First-principles data

Calculations on the band of the O-H stretch of hydrogen-bonded OH bonded to Si (one mode per cell) at the reacting site after the step O-SiMe3* + AlCl3 → O-AlCl2* + SiMe3Cl (earlier: SiMe3(NMe2) binds at O-H and loses NMe2 as HNMe2) on α-cristobalite SiO₂(101) surface with 4.9 single silanol groups per nm² (cell covering 1.6 square nanometres) with r2SCAN+rVV10 (remark: the product may have lower forms) yield an average length of the stretching bonds of 0.971 Å, an axial component of the bond's Cartesian interatomic force constant of 44.5 eV/Å² and a H···Cl H-bond distance of 2.25 Å.